| Formula | Symmetry | Case | Method | Result |
|---|---|---|---|---|
| CrP (chromium monophosphide) | - | slab model of the (100) surface, approximately 9 Å thick, with V on the outermost Cr sites | GGA-PBEsol | mean nearest-neighbour (NN) spacing 2.290 Å; thickness t measured between outermost atomic centres 7.831 Å; nearest-neighbor distance between a substituted site and the rest of the film 2.245 Å |
| ordered W<sub>0.5</sub>Mo<sub>0.5</sub>O<sub>3</sub> | No. 6 | N-for-O substitution (site 1 of 6), substitution level 1/24 | PBE0@PBE | theoretical ε(lowest unoccupied) − ε(highest occupied) 2.934 eV |